RPA on r2SCAN's orbitals predicts that Li interstitial in a-HfO₂ (charge state q = +1, arithmetic mean over cells) (remark: not checked against measurements; a learned potential made the glass; a lower path may be missing; from 1 of 4 cells) has a r2SCAN-referenced change in the barrier to diffuse 10 Å away from the lowest site of 0.10 eV.
RPA on r2SCAN's orbitals gives Ag interstitial in a-Al₂O₃ (charge state q = +1, arithmetic mean over cells) (remark: not checked against measurements; a learned potential made the glass; a lower path may be missing; the glass settles at the lowest site, which raises the barrier; from 1 of 4 cells) a r2SCAN-referenced change in the barrier to diffuse 10 Å away from the lowest site of 0.10 eV.